Crystal & Symmetry & Method & Result \\
\hline
Mg$_{14}$NbSb & P$\bar{6}$m2, no. 187 & r²SCAN & absolute local spin moment on Nb including SOC 1.18 μB \\
lithium nitride hydride & I4$_{1}$/a, no. 88 & r²SCAN & stiffness coefficient c$_{11}$ 92.7 GPa; stiffness coefficient c$_{12}$ 19.4 GPa; stiffness coefficient c$_{13}$ 19.3 GPa; stiffness coefficient c$_{33}$ 131 GPa; stiffness coefficient c$_{44}$ 35.8 GPa; stiffness coefficient c$_{66}$ 8.9 GPa \\
Pt$_{3}$As$_{2}$ & C2/c, no. 15 & r²SCAN & Fermi-level DOS projected onto Pt 5d orbitals (per eV per Pt atom) 0.24; Fermi-level DOS projected onto As 4s orbitals (per eV per As atom) 0.047; Fermi-level DOS projected onto As 4p orbitals (per eV per As atom) 0.31 \\
La$_{3}$Mg$_{7}$Sn$_{4}$ & C2/m, no. 12 & r²SCAN & R at λ = 450 nm 54 %; R at λ = 550 nm 53 %; R at λ = 633 nm 54 %; R at λ = 650 nm 54 % \\
CsCl-type TmAu & Pm-3m & r²SCAN & shear modulus of elasticity 38.5 GPa; Young's modulus 103 GPa; Poisson's ratio σ 0.34; density 13.9 g/cm³; bulk modulus 104 GPa; universal anisotropy 0.03 \\
Cs$_{2}$AgLaBr$_{6}$ & Fm$\bar{3}$m, no. 225 & r²SCAN+rVV10 shifted to the HSE06 gap & threshold energy for direct absorption of 10 per micrometer 5.41 eV; optical absorption coefficient for vertical transitions at a wavelength of 589 nm 0.00 per μm; ideal solar cell efficiency for a 0.5 μm thick absorber with direct absorption only 0.0 % \\
LaRhIn & C2/m, no. 12 & r²SCAN & C$_{abs}$/V of a small sphere in water (400–700 nm) 17 μm²/μm³; C$_{abs}$/V of a small sphere in water (700–1350 nm) 5.9 μm²/μm³ \\
La3CuAu & Cmcm & r²SCAN & formation energy from the elements -0.4 eV per atom \\
Nb$_{2}$CoAl$_{3}$ & P6$_{3}$/mmc, no. 194 & r²SCAN & V$_{zz}$(Nb) -0.63 ×10²¹ V/m²; η of the EFG at Nb 0.00; Nb NQCC (absolute value) 4.85 MHz; frequency of the uppermost Nb NQR line 0.808 MHz; V$_{zz}$(Co) -3.12 ×10²¹ V/m²; η of the EFG at Co 0.00 \\
CrBO3 & R-3c & r²SCAN+U & average Bader charge of Cr 1.95 e; average Bader charge of B 2.42 e; average Bader charge of O -1.46 e \\
RbCuCoCl4 & P21/m & r²SCAN+U+rVV10 & b-axis electron effective mass 22 m_e \\
AgBiO$_{2}$ & P2$_{1}$/m, no. 11 & r²SCAN+rVV10 & average Bader charge of Ag 0.53 e; average Bader charge of Bi 1.82 e; average Bader charge of O -1.18 e \\
NbPt$_{2}$Se$_{3}$ & P2$_{1}$/m, no. 11 & r²SCAN+rVV10 & λ at the reflectance dip 740 nm; reflectance at the dip 38 % \\
RbBiHgF$_{6}$ & P312, no. 149 & r²SCAN & mean atomic volume 21 Å³/atom \\
LiMn$_{2}$I$_{6}$ & P$\bar{3}$1m, no. 162 & HSE06 & calculated band-gap energy 0.0 eV \\
KCuIF & P3m1, no. 156 & r²SCAN+rVV10 & closest Cu–F contact distance 2.01 angstrom; closest K–F contact distance 2.53 angstrom; closest Cu–I contact distance 2.59 angstrom \\